First-principles data

At the r2SCAN+rVV10 level, the reaction InBr* + F* + SiBr4(g) → InBr2* + SiFBr3(g) at a top In atom (originally bonded to 3 O and 3 F) on F-covered bixbyite In$_2$O$_3$(111) with 3.4 F atoms per nm² (cell area 1.78 nm²) (remark: not checked against measurements; a state may be metastable) shows a reaction energy of the ligand's uptake of -0.99 eV.

According to RPBE//r2SCAN+rVV10, the reaction ZrCl2* + F* + HCl(g) → ZrCl3* + HF(g) at a top Zr atom (originally bonded to 6 F) on amorphous form of ZrF$_4$ (cell area 1.39 nm²) (remark: not checked against measurements; a state may be metastable; one site of one small amorphous model) has a reaction energy of the ligand's uptake of 1.15 eV.

According to RPBE//r2SCAN+rVV10, the reaction Ga(acac)2* + F* + Hacac(g) → Ga(acac)3* + HF(g) at the added Ga atom (originally bonded to 6 F) on GaF$_3$(01$\bar{1}$2) with an extra GaF$_3$ formula unit (cell area 2.01 nm²) (remark: not checked against measurements; a state may be metastable; crowded by its periodic images) has a reaction energy of the ligand's uptake of 2.20 eV.

According to RPBE//r2SCAN+rVV10, the reaction Zr* + F* + SiCl4(g) → ZrCl* + SiFCl3(g) at a top Zr atom (originally bonded to already come out onto the surface, 6.4 Å from its site, and has 6 F) on fluorinated monoclinic ZrO2(-111), with 18.0 F per nm² (in a rebuilt form of the surface, 1.33 nm² cell) (remark: not checked against measurements; the surface has many rebuilt forms, and lower ones may exist; the surface is metastable, as it has a lower form) has a reaction energy of the ligand's uptake of -0.14 eV.

At the ωB97M-V//r2SCAN+rVV10 level, the reaction Hf(PMe3)* + PMe3(g) → Hf(PMe3)2* at a top Hf atom (originally bonded to already come out onto the surface, 6.3 Å from its site, and has 6 F) on fluorinated monoclinic HfO2(-111), with 18.3 F per nm² (in a rebuilt form of the surface, 1.31 nm² cell) (remark: not checked against measurements; a state may be metastable; the surface has many rebuilt forms, and lower ones may exist; the surface is metastable, as it has a lower form) shows a reaction energy of the ligand's uptake of -1.42 eV.

According to r2SCAN+rVV10, the reaction Zr(CH3)* + F* + Al(CH3)3(g) → Zr(CH3)2* + AlF(CH3)2(g) at the added Zr atom (originally bonded to 6 F) on (100) surface of β-ZrF$_4$ with one ZrF$_4$ unit added (cell area 1.54 nm²) (remark: not checked against measurements) has a reaction energy of the ligand's uptake of 0.25 eV.

At the HSE06-D3(BJ)//r2SCAN+rVV10 level, the reaction Ti* + F* + Al(CH3)3(g) → Ti(CH3)* + AlF(CH3)2(g) at a top Ti atom (originally bonded to 4 O and 2 F) on fluorinated anatase TiO$_2$(101) at 10.3 F/nm² (cell area 1.16 nm²) (remark: not checked against measurements; a state may be metastable) shows a reaction energy of the ligand's uptake of -0.28 eV.

According to ωB97M-V//r2SCAN+rVV10, the reaction Ga(HCOO)* + HCOOH(g) → Ga(HCOO)2* + H* (on O) at a top Ga atom (originally bonded to 3 O) on pristine β-Ga$_2$O$_3$(010) (cell area 1.37 nm²) (remark: not checked against measurements; a state may be metastable; the surface is metastable, as it has a lower form) has a reaction energy of the ligand's uptake of -2.91 eV.